First-principles data

According to LAK on r2SCAN geometries, MgZnO2:Sb (space group Pmc2₁) with Sb substituting 12.5% of Zn, [Sb_Zn] = 2.6×10²¹ cm⁻³ (chemically ordered alloy, supercell of neutral dopants, lattice constants from undoped r2SCAN, m dopant site, SOC not included) (remark: not checked against measurements; the host is distorted throughout the cell; another form is close in energy, and other methods may prefer it) has a calculated mean energy of the minority-spin Sb s level in the gap (above the valence band edge) of 1.36 eV, a calculated bottom of the minority-spin Sb s level in the gap (above the valence band edge) of 1.06 eV, a calculated top of the minority-spin Sb s level in the gap (above the valence band edge) of 1.47 eV, a filling of the minority-spin Sb s level in the gap of 100 % and a share on Sb of the minority-spin Sb s level in the gap of 29 %.